## C5H4P2O3Te2 (P-1)
M11 results
computed smallest direct gap: 6.352 eV

## C8H8BrNO2 (P21), shear strain of +2.25% between the [100] and [010] directions
GAM results
computed smallest direct gap: 2.556 eV

## PbBi2O6 (P-31m)
HSE12 results
computed smallest direct gap: 2.050 eV

## In2Ga5P6Sb (R3m)
HSE06 results
computed smallest direct gap: 0.758 eV

## Sn4H8N2S2 (C2/c)
r2SCAN+rVV10 results
computed smallest direct gap: 1.970 eV

## Mg2TaN3 (C2/c), +0.75% uniaxial strain along [010]
mBEEF results
computed smallest direct gap: 2.699 eV

## TaMnCoAl (F-43m), +2.4% biaxial strain in the (110) plane, other dimensions held
HSE06 results
computed smallest direct gap: 1.339 eV
energy relative to the unstrained cell: 24.69 meV/atom
mean in-plane stress, positive in tension: 12.23 GPa

## TaCl3Br (C2/m)
r2SCAN+D3(BJ) results
computed smallest direct gap: 1.423 eV